Calculated properties

ZnIn2Se4 (space group I-4), +2% biaxial strain in the (001) plane; PBEsol (remark: without LO-TO splitting); highest phonon wavenumber at q = 0 (without LO–TO splitting): 208 cm⁻¹
monoclinic ordered CuAlS0.5Se1.5 (space group C2, no. 5); PET-OMAD-S (machine-learned potential) (remark: without LO-TO splitting); highest phonon wavenumber at q = 0 (without LO–TO splitting): 402 cm⁻¹